Computed values

r2SCAN run on orthorhombic magnesium zinc nitride MgZn2N2 (space group Ibca), (011) face finished: γ_surf = 1.34 J m⁻²
r2SCAN run on orthorhombic Pr-Sn compound Pr3Sn5 (space group Cmcm), (113) face finished: γ_surf = 0.70 J m⁻²
r2SCAN+rVV10 run on scheelite-type CaMoO4 (space group I4_1/a), (112) face finished: γ_surf = 0.80 J m⁻²
r2SCAN+rVV10 run on orthorhombic potassium sulfide K2S3 (space group Cmc2_1), (110) face finished: γ_surf = 0.30 J m⁻²